DFT results

gaseous BH2(CO) (name: carbonyldihydridoboron) was studied in r2SCAN-D4//ωB97X-D3(BJ) (remark: not checked against measurements), where its vertical IE equals 9.19 eV, its adiabatic ionization energy (AIE) equals 8.98 eV, its EA_v equals 0.88 eV, its AEA equals 1.04 eV and its VDE (anion) equals 1.12 eV.
The reaction N-H* + SiH3(NiPr2) → N-SiH2(NiPr2)* + H2 (SiH3(NiPr2) = (diisopropylamino)silane) on a-Si3N4 slab terminated by NH2 (4.3 nm⁻²) and NH (4.3 nm⁻²) (cell footprint 1.16 nm², gas pressure set to 10 Pa) was studied in transition-state theory on optB88-vdW//r2SCAN+rVV10 (remark: r2SCAN+rVV10 missed its lab check on sticking probabilities; a lower path may exist; its edge-sharing tetrahedra may be unusually reactive; one patch of a glass that a learned potential made; the slab has a lower form; with estimated vibrations), where its lg(r_net / s⁻¹) per site, competing pathways excluded, T = 150 °C equals -9.6, its lg(r_net / s⁻¹) per site, competing pathways excluded, T = 250 °C equals -8.4, its lg(r_net / s⁻¹) per site, competing pathways excluded, T = 350 °C equals -7.5 and its lg(r_net / s⁻¹) per site, competing pathways excluded, T = 450 °C equals -6.9.
SiHCl2(ads) → SiCl2(ads) + H(ads) on the Ni(111) surface was studied in r2SCAN+rVV10//rev-vdW-DF2 (remark: the same calculation in rev-vdW-DF2 missed its lab check; the saddle is mainly another motion than the bond's breaking), where its activation energy (E_a) relative to the adsorbed reactant state equals 0.14 eV.
Within RPBE-D3//r2SCAN+rVV10, NH2 adsorbed on amorphous Al2O3 with 7.2 F per nm² (adsorbed without dissociation, 0.90/nm²) (remark: not checked against measurements; one small patch, and a learned potential made the glass; the surface is metastable, as it has a lower form) is found to have an E_ads (negative for stable adsorption) of -1.33 eV.
polar orthorhombic (Pca21) HfO2 with Mg on 3.12% of the cation sites and compensating vacancies on 1.56% of the O sites ((111) film at -3% biaxial strain, one quasi-random Hf31MgO63 cell, lowest unconstrained path found for polarization reversal in 32 formula units) was studied in GGA-PBEsol (remark: not checked against measurements; the path passes a structure below both polar states), where its ferroelectric switching barrier equals 23.2 meV per formula unit.
An O atom (bonded to 4 Zn; to 1 In and 3 Zn without the defect; 3.79 Å from the defect) at an O vacancy (charge 0; the missing O was bonded to 3 In and 2 Zn; nearest metals In at 1.5 Å, Zn at 2.2 Å, Zn at 2.3 Å, In at 2.6 Å and In at 2.6 Å) in amorphous In-Zn oxide (In:Zn = 1:5) was studied in r2SCAN meta-GGA (remark: not checked against measurements; a learned potential made the glass; with the core hole its sign may differ), where its O 1s XPS binding energy shift (initial-state approximation) referenced to the mean of all O sites in the defect-free film equals -0.04 eV and its O 1s BE shift (initial state only, same atom, defective minus pristine) equals 0.19 eV.
Within HISS, a substitutional Pt dopant adjacent to a substitutional Sn dopant in silicon-I (spin-polarized, total moment 0 μB at charge state +2 and 1 μB at charge state +1) (remark: such values missed their lab check) is found to have an E_em for electron capture at q = +2 (vertical, if radiative) of 1.16 eV and a vertical optical transition energy for hole ionization at q = +2 of 0.26 eV.
the gas-phase dissociative electron attachment e⁻ + SnH2(OMe)2 → SnH(OMe)2⁻ + H was studied in PBE0-D3(BJ)//ωB97X-D3(BJ) (remark: not checked against measurements), where its thermodynamic threshold energy at 0 K equals 0.45 eV.